First-principles data

- shorted metal-ferroelectric-metal structure of Pca2_1 Hf0.5Zr0.5O2(001) with W(110) as top and bottom electrodes, 8 cation planes thick, ordered alloy, bcc W strained to fit the film, abrupt single-domain model, polarization counted from cubic fluorite, with La in place of all the outermost cations and 1/2 O removed for each outermost cation at its top interface, polarized away from the top interface, at the interface that the polarization points toward: r²SCAN+rVV10 (remark: not checked against measurements) O(film)–W(electrode) contacts per unit interface area 8.8 per nm², smallest interatomic separation between film-side O and electrode-side W 2.01 Å, average O(film)–W(electrode) contact distance 2.09 Å, Zr(film)–W(electrode) contacts per unit interface area 15.1 per nm², smallest interatomic separation between film-side Zr and electrode-side W 2.83 Å, average Zr(film)–W(electrode) contact distance 3.27 Å